DFT results

| crystal | space group | system | method | remark | result |
|---|---|---|---|---|---|
| HfO2 | Pca21 | interstitial As | r²SCAN | - | arsenic Bader net charge at a total defect charge of +5 2.88 e; arsenic Bader net charge at a total defect charge of +3 1.88 e; arsenic Bader net charge at a total defect charge of +1 0.74 e; arsenic Bader net charge at a total defect charge of -1 -0.33 e |
| 3R-MoS2 | R3m | As on S's site, on the 3a site with 3 Mo neighbours at a mean 2.40 Å | r²SCAN+rVV10 | - | arsenic Bader net charge at a total defect charge of -1 -0.29 e |
| anatase TiO2 | - | substitutional arsenic impurity at the oxygen site | r²SCAN | - | arsenic Bader net charge at a total defect charge of +7 2.91 e; arsenic Bader net charge at a total defect charge of +5 1.78 e; arsenic Bader net charge at a total defect charge of -1 -0.73 e |
| Ge4Se3S | P-1 | As on Se's site, an ordered alloy, on the 2i site with 3 Ge neighbours at a mean 2.57 Å | r²SCAN+rVV10 | - | arsenic Bader net charge at a total defect charge of 0 -0.55 e; arsenic Bader net charge at a total defect charge of -1 -0.62 e |
| monoclinic ZrO2 | - | substitutional arsenic impurity at the zirconium site | r²SCAN | - | arsenic Bader net charge at a total defect charge of +1 2.78 e; arsenic Bader net charge at a total defect charge of -1 1.87 e |
| tetragonal BaTiO3 | P4mm | As on Ti's site | r²SCAN | the perfect host is probably unstable at 0 K | arsenic Bader net charge at a total defect charge of +1 2.78 e; arsenic Bader net charge at a total defect charge of -1 1.80 e |
| zinc-blende CdS | - | substitutional arsenic impurity at the cadmium site | r²SCAN | - | arsenic Bader net charge at a total defect charge of +3 1.20 e; arsenic Bader net charge at a total defect charge of +2 0.98 e; arsenic Bader net charge at a total defect charge of +1 0.92 e |
| wurtzite ZnO | P63mc | interstitial As | r²SCAN | - | arsenic Bader net charge at a total defect charge of +3 1.71 e; arsenic Bader net charge at a total defect charge of +1 0.71 e; arsenic Bader net charge at a total defect charge of 0 0.20 e |
| rutile MgF2 | P42/mnm | As on Mg's site | r²SCAN | - | arsenic Bader net charge at a total defect charge of +1 2.09 e; arsenic Bader net charge at a total defect charge of 0 1.46 e; arsenic Bader net charge at a total defect charge of -1 0.76 e; arsenic Bader net charge at a total defect charge of -2 0.03 e; arsenic Bader net charge at a total defect charge of -3 -0.70 e |
| triclinic Hf1 O4 Zr1 | P-1 | substitutional arsenic impurity at the zirconium site, an ordered alloy | r²SCAN | - | arsenic Bader net charge at a total defect charge of +1 2.77 e; arsenic Bader net charge at a total defect charge of -1 1.86 e |
| clean mixed-dimer InP(001)-(2×4) surface | - | neutral As atom on P's site, 2.77 nm² cell | r²SCAN+rVV10 | - | Bader charge of the As atom (in the top atomic layer) -0.68 e; Bader charge of the As atom (in the third atomic layer) -0.87 e; Bader charge of the As atom (in the fifth atomic layer) -0.85 e; Bader charge of the As atom (in the seventh atomic layer) -0.86 e |
| cubic Y2O3 | Ia-3 | substitutional arsenic impurity at the yttrium site, on the 8a site with 6 O neighbours at a mean 2.28 Å | r²SCAN | - | arsenic Bader net charge at a total defect charge of +2 2.72 e; arsenic Bader net charge at a total defect charge of 0 1.75 e; arsenic Bader net charge at a total defect charge of -2 0.50 e |
| zircon (ZrSiO4) | - | substitutional arsenic impurity at the silicon site | r²SCAN | - | arsenic Bader net charge at a total defect charge of +1 2.88 e; arsenic Bader net charge at a total defect charge of -1 1.83 e |